DFT results

[r²SCAN+rVV10] P63/mmc MoSe2(0001) on Fd-3m Ge(100): ideal work of separation (W_sep) = 0.472 J/m2, smallest cross-interface atomic separation = 2.76 Å, interface dipole Δ = 0.0653 eV
[r²SCAN+rVV10] α-Al(100) deposited on tetragonal MnAl(001): ideal work of separation (W_sep) = 4.10 J/m2, smallest cross-interface atomic separation = 2.64 Å, Φ(Al) − Φ(MnAl) = 0.526 eV
[r²SCAN+rVV10] bcc Li(100) deposited on tetragonal VNi3(001): ideal work of separation (W_sep) = 2.54 J/m2, smallest cross-interface atomic separation = 2.42 Å, Φ(Li) − Φ(VNi3) = -1.52 eV
[r²SCAN+rVV10] cubic YMg(100) deposited on TiSi2(111) [Fddd], fit 3: ideal work of separation (W_sep) = 3.06 J/m2, smallest cross-interface atomic separation = 2.73 Å, Φ(YMg) − Φ(TiSi2) = -1.53 eV
[r²SCAN+rVV10] tetragonal Hf3Si2(100) deposited on tetragonal MgF2(110) (remark: this method failed a lab check: work of separation): ideal work of separation (W_sep) = 0.817 J/m2
[r²SCAN+rVV10] Fm-3m NaBr(100) on R-3c GaF3(10-14): ideal work of separation (W_sep) = 0.540 J/m2, smallest cross-interface atomic separation = 2.17 Å, interface dipole Δ = -2.08 eV
[r²SCAN+rVV10] P63/mmc Hf(0001) on P63/mmc MoTe2(0001) (remark: this method failed a lab check: work of separation): ideal work of separation (W_sep) = 1.52 J/m2
[r²SCAN+rVV10] Pnma GeSe(100) on R-3m KErS2(10-14): ideal work of separation (W_sep) = 0.420 J/m2, smallest cross-interface atomic separation = 2.70 Å, interface dipole Δ = 0.456 eV
[r²SCAN+rVV10] cubic BaO(100) deposited on monoclinic TaON(111): ideal work of separation (W_sep) = 0.531 J/m2, smallest cross-interface atomic separation = 2.77 Å, interface dipole Δ = -0.991 eV
[r²SCAN+rVV10] tetragonal ZnSnAs2(110) deposited on monoclinic As2Te3(201): ideal work of separation (W_sep) = 0.348 J/m2, smallest cross-interface atomic separation = 2.62 Å, interface dipole Δ = 0.396 eV
[r²SCAN+rVV10] tetragonal NbP(101) deposited on orthorhombic CaNb2O4(010) (remark: this method failed a lab check: work of separation): ideal work of separation (W_sep) = 1.64 J/m2
[r²SCAN+rVV10] Fm-3m Rb2Te(110) on Cmcm AgCuS(010): ideal work of separation (W_sep) = 0.725 J/m2, smallest cross-interface atomic separation = 2.52 Å, interface dipole Δ = -2.26 eV
[r²SCAN+rVV10] rhombohedral InSe(0001) deposited on tetragonal AlInP2(100) [zincblende (110)]: ideal work of separation (W_sep) = 0.212 J/m2, smallest cross-interface atomic separation = 3.32 Å, interface dipole Δ = -0.0696 eV
[r²SCAN+rVV10] orthorhombic Sr2Si(001) deposited on cubic BaO(100): ideal work of separation (W_sep) = 0.562 J/m2, smallest cross-interface atomic separation = 2.52 Å, interface dipole Δ = 1.50 eV
[r²SCAN+rVV10] R-3c CaCO3(10-14) on Fddd InOF(100): ideal work of separation (W_sep) = 1.48 J/m2, smallest cross-interface atomic separation = 2.13 Å, interface dipole Δ = -0.799 eV
[r²SCAN+rVV10] PbFCl-type LaSF(001) deposited on rhombohedral KYS2(0001): ideal work of separation (W_sep) = 0.246 J/m2, smallest cross-interface atomic separation = 3.21 Å, interface dipole Δ = 2.14 eV
[r²SCAN+rVV10] α-MoB(001) deposited on cubic SiGe(110), fit 2 (remark: this method failed a lab check: work of separation): ideal work of separation (W_sep) = 2.57 J/m2
[r²SCAN+rVV10] cubic TaC(100) deposited on cubic ZrIr3(100): ideal work of separation (W_sep) = 3.82 J/m2, smallest cross-interface atomic separation = 2.21 Å, Φ(TaC) − Φ(ZrIr3) = -1.63 eV
[r²SCAN+rVV10] tetragonal Cu2ZnSiTe4(001) deposited on cubic AlSb(110): ideal work of separation (W_sep) = 0.497 J/m2, smallest cross-interface atomic separation = 2.40 Å, interface dipole Δ = -0.124 eV
[r²SCAN+rVV10] cubic SnF3(100) deposited on cubic SrS(100): ideal work of separation (W_sep) = 0.504 J/m2, smallest cross-interface atomic separation = 2.42 Å, interface dipole Δ = 1.19 eV
[r²SCAN+rVV10] rhombohedral Ti2O3(01-12) deposited on cubic ZnSe(110) (remark: this method failed a lab check: work of separation): ideal work of separation (W_sep) = 0.474 J/m2
[r²SCAN+rVV10] β-W(110) deposited on hexagonal WC(11-20): ideal work of separation (W_sep) = 5.70 J/m2, smallest cross-interface atomic separation = 2.00 Å, Φ(W) − Φ(WC) = -0.702 eV
[r²SCAN+rVV10] cubic ScS(100) deposited on cubic YZn(100), fit 2: ideal work of separation (W_sep) = 2.00 J/m2, smallest cross-interface atomic separation = 2.70 Å, Φ(ScS) − Φ(YZn) = -0.305 eV
[r²SCAN+rVV10] Im-3m Na(110) on I-42d CuBSe2(101) (remark: this method failed a lab check: work of separation): ideal work of separation (W_sep) = 0.863 J/m2